Computed values

We ran GGA-PBEsol on Zn4TeS3 [P-43m] and found that its enthalpy of mixing ΔH_mix from the F4̄3m end members ZnTe and ZnS is 53.94 meV per atom.

We ran GGA-PBE on tetragonal Zn₂TeS [P4̄m2] and found that its enthalpy of mixing ΔH_mix from the F4̄3m end members ZnTe and ZnS is 61.76 meV per atom.